Computed values

## SnSi11 in C222, neutral F interstitial, 24-atom cell, Sn-rich
DFT (PBEsol) results
ΔEf: -1.82 eV

## Ca₃RhGa₃Ge₂ in P-62m, neutral vacancy on the Ga sublattice, 27-atom cell, from the pure elements
r2SCAN meta-GGA results
ΔEf: 1.70 eV